Computed values

formula, system, functional, average bond length of La [angstrom]
polar orthorhombic (Pca21) HfO2 with La on 6.25% of the cation sites and Ta on 6.25% of the cation sites, "(001) film at 0% biaxial strain, one quasi-random Hf28La2Ta2O64 cell", r2SCAN+rVV10, 2.368